HSE06 gives Pb2MgS3 in P-3m1 a calculated band gap of 0.9 eV.